Task: estimate the GGA-PBEsol result for O on the N site (ON) (site 3 of 4) in C3 N4 Ti2 W5 in #156 (doped with 25% oxygen).
Answer: density of electronic states g(E) within roughly 0.4 eV on either side of the Fermi level 0.380 states/eV per atom

Q: What does PBEsol+D3(BJ)-ATM give for Zn on the Pt site (ZnPt) in cubic Laves phase PuPt2 (1/16 substitution)?
A: The density of electronic states g(E) within roughly 0.4 eV on either side of the Fermi level is 2.131 states/eV per atom, the spin polarisation of the electronic states near the Fermi level is 82.92 %, the total spin moment per cell is 42.26 Bohr magnetons and the maximum local spin moment is 5.028 Bohr magnetons.

Q: What does PBEsol+SOC give for B1 Pt2 in #194?
A: The density of electronic states g(E) within roughly 0.4 eV on either side of the Fermi level is 0.509 states/eV per atom.

Q: What does r²SCAN give for a neutral Nb-on-Sn antisite (NbSn) (10-fold site) in Nb1 Sn5 in #51 (24-atom simulation cell)?
A: The density of electronic states g(E) within roughly 0.4 eV on either side of the Fermi level is 0.455 states/eV per atom.

Q: What does GGA-PBEsol give for Co2 Fe1 Ti3 in #123?
A: The density of electronic states g(E) within roughly 0.4 eV on either side of the Fermi level is 0.969 states/eV per atom, the spin polarisation of the electronic states near the Fermi level is 16.61 % and the maximum local spin moment is 0.730 Bohr magnetons.

Task: estimate the GGA-PBEsol result for a neutral B vacancy (VB) in B2 Cr3 in #127 (30-atom simulation cell).
Answer: density of electronic states g(E) within roughly 0.4 eV on either side of the Fermi level 0.787 states/eV per atom

Task: estimate the MS-B86bl result for Ir on the Cr site (IrCr) in cubic Laves phase TiCr2 (1/16 substitution).
Answer: density of electronic states g(E) within roughly 0.4 eV on either side of the Fermi level 0.666 states/eV per atom

Q: What does r²SCAN give for Ti on the Sn site (TiSn) in Ag2 In1 Sn1 Te4 in #121 (1/4 substitution) (remark: doubtful)?
A: The density of electronic states g(E) within roughly 0.4 eV on either side of the Fermi level is 0.234 states/eV per atom, the total spin moment per cell is 1.077 Bohr magnetons and the maximum local spin moment is 0.968 Bohr magnetons.

Task: estimate the HSE result for a neutral B interstitial in Ti5Nb3C4 in Cm (24-atom cell).
Answer: density of electronic states g(E) within roughly 0.4 eV on either side of the Fermi level 0.380 states/eV per atom

Task: estimate the SCAN+rVV10 result for Nb1 Ta5 W3 in #44.
Answer: density of electronic states g(E) within roughly 0.4 eV on either side of the Fermi level 0.940 states/eV per atom

Task: estimate the GGA-PBEsol result for Al on the Cu site (AlCu) in distrontium copper trioxide in #71 (1/5 substitution) (remark: doubtful: the average over energy may be far from the value at the Fermi level itself, and can even change the other way).
Answer: density of electronic states g(E) within roughly 0.4 eV on either side of the Fermi level 0.142 states/eV per atom

Task: estimate the vdW-DF3-opt2 result for neutral O in an interstitial position (O_{i}) in Ga2 Ge1 Pd8 in #71 (33-atom simulation cell).
Answer: density of electronic states g(E) within roughly 0.4 eV on either side of the Fermi level 0.419 states/eV per atom

Task: estimate the GGA-PBEsol result for a neutral Si vacancy (VSi) in ordered Ge0.75Si0.25 in #148 (64-atom simulation cell).
Answer: density of electronic states g(E) within roughly 0.4 eV on either side of the Fermi level 0.180 states/eV per atom

Q: What does r²SCAN give for a neutral Ga-on-Si antisite (4-fold site) in La2Ni4GaSi3 in P-4m2 (30-atom cell)?
A: The density of electronic states g(E) within roughly 0.4 eV on either side of the Fermi level is 0.695 states/eV per atom.

Q: What does r2SCAN+D3(BJ)-ATM give for In3 Ti5 in #193?
A: The density of electronic states g(E) within roughly 0.4 eV on either side of the Fermi level is 1.065 states/eV per atom.

Task: estimate the r²SCAN result for Hf1 Pd2 Pt1 Te8 in #156.
Answer: density of electronic states g(E) within roughly 0.4 eV on either side of the Fermi level 0.383 states/eV per atom